Computed values

DFT (PBEsol) gives the (001) face of CuZrLa (Cmcm) (d_slab = 4.9 Å) a work function of 3.16 eV.